Computed values

HgNa2Br4 (space group Cmmm, orthorhombic), neutral Br vacancy defect (Vac_Br) (5-fold site), vs. pure elements, 28 atoms/cell / PET-OMat-S (machine-learned potential) / formation energy 2.04 eV
Mo6W3Nb (space group P21/m, monoclinic) / r2SCAN-L / theoretical band gap 0.00 eV
MnTiO4 (space group P2/c, monoclinic) / HSE06 (remark: not the ground state) / shortest distance between two atoms 1.883 Å
In6GaAlN8 (space group Pm), neutral N vacancy (site 1 of 8), 32-atom cell / r2SCAN / theoretical widest gap near the Fermi level 1.093 eV / theoretical gap between filled and empty levels 0.000 eV
(11-20)-oriented CuPd surface (space group R-3m, rhombohedral), film thickness 9.4 Å / r2SCAN+SOC (remark: doubtful: it includes the strain energy of another functional's geometry) / surface energy 1.75 J/m2
(11-20)-oriented VInCsCl6 surface (space group P312, trigonal), film thickness 13.0 Å / HISS (remark: not the ground state) / electron affinity 3.36 eV
(100)-oriented GaCsBr4 surface (space group Pnma, orthorhombic), film thickness 18.2 Å / r2SCAN / surface energy 0.10 J/m2
(001)-oriented ScSbO4 surface (space group P21/c, monoclinic), film thickness 5.3 Å / LDA (remark: doubtful: it includes the strain energy of another functional's geometry) / surface energy 1.56 J/m2
CoAuNa2O4 (space group Amm2, orthorhombic), neutral O self-interstitial (O_i), vs. pure elements, 32 atoms/cell / r2SCAN+rVV10 (remark: not the ground state; doubtful) / formation energy 0.34 eV
Pd8Si2P (space group P-1, triclinic), neutral C in an interstitial position (C_i), 33-atom simulation cell / r2SCAN / density of states within about 0.4 eV of the Fermi level 0.299 states/eV per atom
GaCo4Ge3 (space group R3, rhombohedral), Pd atom occupying a Co lattice site (Pd_Co) (next to 6 Co, 1 Ga and 6 Ge), substitution level 1/16 / AM05 / density of states within about 0.4 eV of the Fermi level 0.724 states/eV per atom / spin polarisation near the Fermi level -15.46 % / net spin moment of the cell 2.487 μB / largest spin moment on one atom 0.194 μB
In3Pt12Mn (space group P4/mmm, tetragonal), Al atom occupying an In lattice site (Al_In) (site 1 of 2), substitution level 1/6 / PET-OMat-S (machine-learned potential) / substitution energy -1.22 eV
(100)-oriented CuPdAsO surface (space group P4/nmm, tetragonal), film thickness 5.8 Å / r2SCAN / surface energy 0.78 J/m2
(110)-oriented PtIrSi surface (space group F-43m, cubic), film thickness 6.0 Å / PBEsol / surface energy 2.35 J/m2
In3Se4 (space group R-3m, rhombohedral), isolated sheet, 2-layer-thick film / r2SCAN+D3(BJ) (remark: doubtful) / work function 5.09 eV
ZrCl, isolated sheet / vdW-DF2 / density of states within about 0.4 eV of the Fermi level 0.468 states/eV per atom